Calculated properties

sphalerite-type cadmium(II) telluride, P-P pair (P_{Te}–P_{Te}), charge +1, C2v symmetry, local vibrational mode: the 2nd highest of 5, shared by the defect's P and P by PBEsol at r2SCAN's lattice => harmonic frequency calculated in the 64-atom host supercell with one k-point 299 1/cm
the reaction SiH3CH3* → SiH2CH3* + H* on Si-terminated tetragonal MoSi2(112) precovered with 16.9 F per nm², 1.24 nm² cell by harmonic transition-state theory on rev-vdW-DF2 (remark: this method missed its lab check on clean surfaces' barriers; the layer has a lower arrangement that the search missed; the surface itself rearranges; the layer rearranges into a higher form than its reference, and a lower one may exist; may include a further rebuilding of the surface; only an estimate, as no saddle converged) => decadic logarithm of the reactive sticking coefficient at 300 °C in the absence of blocking by the layer -15.1
ordered GeSe0.25S0.75 in P-1, interstitial Mo (Mo_{i}), chemically ordered alloy by HSE06 (remark: a lower state may be missing; a charge may not be stable; a further charge may be stable; this method missed its lab check) => highest stable charge state 4 e, minimum stable charge state -4 e
ZB indium(III) phosphide, Pt replacing In (Pt_{In}), net magnetization 2 μB (q = +1), 3 μB (q = 0) by r²SCAN (remark: the spin is unsure; such barriers missed their lab check, and real ones can be far lower) => classical barrier for electron capture at charge state +1 (configuration-coordinate diagram) 0.84 eV, electron capture barrier from Marcus theory (initial charge state +1) 1.26 eV, ΔEb for h⁺ capture (Marcus), initial charge state 0 0.03 eV
otherwise clean AlN(10-10), reaction H2(g) + Cl* → H* + HCl(g) (exchange with a surface group; the molecule's H atom bonds to the surface group's Cl atom, and the rest of the molecule stays on the surface) at a surface Al atom, a neighbouring N bears H, 1.23 nm² cell by r2SCAN+rVV10 => zero-point energy correction to the adsorption energy before reaction 0.14 eV, zero-point vibrational energy (ZPVE) correction to the reaction energy between separated reactants and separated products 0.05 eV
atomic Cl adsorbed on Si-terminated Mo3Si(110) precovered with 4.4 Cl per nm², in-plane cell area 1.35 nm² by rev-vdW-DF2 => minimum adsorbate–surface Cl–Mo distance 2.38 angstrom
MoO2Cl2 on clean Si(111)-(2×2) with adatoms and rest atoms, molecular adsorbate, areal density 0.65 nm⁻² by RPBE-D3//r2SCAN+rVV10 (remark: the same calculation in r2SCAN+rVV10 missed its lab check; not fully relaxed; at best metastable, as a reacted form is lower in r2SCAN+rVV10) => Ead (negative values indicate attraction to the surface) -2.06 eV
zinc-blende GaAs in F-43m, Zr on Ga's site, charge 0, spin 1/2, about D2 symmetry, nucleus: As with 4 Ga at 2.44 to 2.45 Å, 6.22 Å from the atom with the most spin, mean of 4 alike by HSE06 (remark: the isotropic part lacks core polarization; in a test radical the isotropic part was over 25% off the all-electron value) => ⁷⁵As A-tensor principal value closest to zero 8.01 MHz, ⁷⁵As principal hyperfine coupling constant of intermediate magnitude 8.26 MHz, arsenic-75 hyperfine tensor eigenvalue with the largest absolute value 10.7 MHz
Si27C18O45H54 model of porous organosilicate glass (SiCOH) with two methyls for every three silicon atoms, reaction Si-CH3 + HBr → Si-Br + CH4 of one molecule with one Si-CH3 bond, single typical site: bond length 1.84 Å, Si under attack with 3 O and 1 C neighbors, departing C with 3 H and 1 Si neighbors and angles to the bond of 110°, 110° and 112° by rev-vdW-DF2 on r2SCAN+rVV10 geometries (remark: the same calculation in r2SCAN+rVV10 missed its lab check on reaction energies; the glass is a bond-switching model) => reaction energy ΔE (from the isolated molecule and bare glass, byproduct released as gas, negative if favorable) -0.92 eV
PH* → H* + P* on Si-terminated Mo5Si3(110) by RPBE//rev-vdW-DF2 (remark: the barrier may be too low, as DFT didn't follow the whole path) => intrinsic activation energy of the surface step, from the adsorbed reactant 0.18 eV
monoclinic zirconium oxide, Cl-Nb pair (Cl_{O}–Nb_{Zr}), charge +1, spin 1/2, on the O site with 3 Zr at a mean 2.09 Å, about C1 symmetry, nucleus: Zr with 7 O at 2.05 to 2.26 Å, 3.48 Å from the atom with the most spin by DD-PBE0 on HSE06 geometries => ∫(ρ↑ − ρ↓) dV over the atom's Voronoi cell 0.005 electrons
reaction Ru(hfac)2(CO)2* → Ru(hfac)(CO)2* + hfac* on Ru(0001) precovered with 23.9 B per nm², 1.59 nm² cell, hfac: hexafluoroacetylacetonate by RPBE//rev-vdW-DF2 (remark: the surface itself rearranges; the search may have missed a lower arrangement of the layer; the clean surface was searched harder than the layer; only an estimate, as no saddle converged; the clean surface's value is doubtful; it binds differently on the clean surface) => transition-state destabilization relative to the clean surface, both energies referenced to the gas (positive = less stable) 0.78 eV